Computed values

RPBE//rev-vdW-DF2 predicts that rhombohedral MoB2 (remark: not checked against measurements) has a harmonic free energy of formation at 200 °C of -0.445 eV/atom, a harmonic free energy of formation at 300 °C of -0.445 eV/atom and a harmonic free energy of formation at 400 °C of -0.445 eV/atom. LAK on r2SCAN geometries gives an H atom (neighbours In at 1.87 Å (which has 4 O), In at 1.89 Å (4 O); nearest O at 2.31 and 2.34 Å) at an O vacancy holding one H (charge -1; as H on metal; the missing O was bonded to 3 In and 1 Ga; nearest metals Ga at 1.6 Å, In at 1.7 Å, In at 2.3 Å, In at 2.5 Å and Ga at 3.7 Å) in amorphous InGaZnO_x (In/Ga/Zn molar ratio 3/2/1) (remark: such values missed their lab check, which had only other elements; a learned potential made the glass; it may ionize in a larger cell; metals trap two of the electrons, and in HSE06 such forms are almost never as stable as charge +1) a quadrupole coupling C_Q of ²H of 0.068 MHz and a field-gradient asymmetry η of 0.09. r2SCAN ΔSCF on r2SCAN+rVV10 geometries gives a surface Al atom (bonded to 5 O, and to Cl of the adsorbate; 2.0 Å below the adsorbate-free surface's top heavy atom) beside the adsorbed product of the step O-H* + HfCl4 → O-HfCl3* + HCl on amorphous Al2O3 bearing 7.2 OH groups per square nanometer (0.90 nm⁻² coverage) (remark: its lab check passed, but had no case like this; one small patch, and a learned potential made the glass; the surface is metastable, as it has a lower form; the product may have lower forms) a core-level Al 2p3/2 binding-energy shift (relative to the substrate's own line) of 0.49 eV, an initial-state part of the Al 2p3/2 shift (relative to the substrate's own line) of 0.57 eV and a final-state (screening) part of the Al 2p3/2 shift (relative to the substrate's own line) of -0.08 eV. r2SCAN+rVV10 gives tBuOH adsorbed on TiN(111), with a full layer of NH in the places of the next N (molecularly adsorbed at 1.08 per nm²) (remark: an idealized termination) a deformation energy of the surface of 0.06 eV, a deformation energy of the adsorbate of 0.00 eV, an interaction energy of the deformed adsorbate and surface of -0.63 eV and a nonlocal dispersion term of the adsorption energy of -0.32 eV. r2SCAN predicts that a Si dangling bond back-bonded to three Si atoms near the interface of a Si(001)/SiO2/Al-doped HfO2 stack (0.7 Å into the Si from interface 1, the upper (001) face of Si against SiO2, Fermi level at the VBM of Si, against H2 molecules) (remark: one site in one model; not checked against measurements) has a formation energy from the H-passivated site (charge +1) of 1.20 eV, a formation energy from the H-passivated site (charge 0) of 1.05 eV and a formation energy from the H-passivated site (charge -1) of 1.64 eV. transition-state theory on r2SCAN+rVV10 gives the reaction [C6H5N]H* + HfCpCl3 → [C6H5N]Hf(C5H5)Cl2* + HCl (HfCpCl3 = trichloro(cyclopentadienyl)hafnium) at a full inhibitor layer of aniline (bound by aniline → C6H6N* + ½ H2; 1.9 per nm²) on clean (0001) facet of Ru (10 Pa gas pressure, 1.57 nm² cell) (remark: not checked against measurements; a higher saddle may lie on the way; from a constrained structure, not a true saddle; the true top may be higher; with estimated vibrations) a log10 of the prefactor of the reaction from the adsorbed state in s⁻¹ (250 °C) of 13.1 and a log10 of the rate constant of the reaction from the adsorbed state in s⁻¹ (250 °C) of -4.1. r2SCAN gives B2 ScCu (Pm-3m) (remark: not checked against measurements) a Fermi surface area summed over both spins of 32.8 Å⁻², a mean Fermi velocity of 5.87 ×10⁵ m/s and a density of states at the Fermi level of 0.619 states/(eV atom). r2SCAN+rVV10 gives one Xe atom in hydrogenated amorphous SiC with 42 atomic percent hydrogen (simulated as Si40C44H60) (at rest in the lowest-energy site of one cell, centered 1.5 Å from the nearest atom of the pristine glass, shortest contact Xe–H 2.42 Å) (remark: the glass is a bond-switching model) a Bader charge of Xe of 0.05 e, a largest displacement of an atom of the glass of 1.54 Å and a strain energy of the glass of 0.65 eV. transition-state theory on r2SCAN+rVV10 gives the reaction Al-O + H2O → Al-OH + H-O of one molecule with one Al-O bond in HfAl2O5 with an amorphous structure (attack on Al with 4 O ligands, at one bond of length 1.71 Å selected for a low TS, leaving O attached to 2 Al and 1 Hf at 123° and 128° relative to the bond) (remark: not checked against measurements; a learned potential made the glass; other bonds change too; the attacked bond doesn't fully break; no tunnelling or back reaction) a log10 of the prefactor in s⁻¹ (including the zero-point term, 25 °C) of 14.2, a log10 of the prefactor in s⁻¹ (including the zero-point term, 400 °C) of 13.6 and a log10 of the prefactor in s⁻¹ (including the zero-point term, 900 °C) of 13.5. PBEsol predicts that the band of the Ge-H stretch of GeH bonded to three Ge (one mode per cell) at the reacting site before the step GeH4(g) → GeH3* + H* (at two bonded surface atoms (bare Ge and bare Ge)) on Ge(110) slab with H atoms on the remaining surface sites (A_cell = 1.4 nm²) has a harmonic wavenumber of 1958 cm-1. DD-PBE0 predicts that H interstitial in amorphous Ga-Zn-O (Ga:Zn = 1:1) (162-atom supercell, sample 7, EF at the CBM, referenced to ½H2) (remark: a learned potential made the glass; not checked against measurements) has a formation energy at the most stable site (charge +1) of 0.13 eV, a formation energy at the most stable site (charge -1, counting only the hydride at -1) of -0.50 eV and a formation energy at the most stable site (charge -1, as a hydroxyl beside two trapped electrons) of -0.10 eV. transition-state theory on rev-vdW-DF2//r2SCAN+rVV10 predicts that the reaction [C2H3O2]* + MoCl5 → Cl* + [C2H3O2]MoCl4* at a full inhibitor layer of acetic acid (bound by AcOH → C2H3O2* + ½ H2; 6.8 per nm²), less one molecule per cell, on clean (0001) facet of Co (10 Pa gas pressure, 1.47 nm² cell) (remark: not checked against measurements; from a constrained structure, not a true saddle; the adsorbed precursor is ionized, so this holds only at about one per cell; the rate leaves out the wait in a deeper state, so may be far too fast; the top may be a constrained point on the way into the layer; with estimated vibrations) has a log10 of the rate constant of the reaction from the adsorbed state in s⁻¹ (400 °C) of 10.2.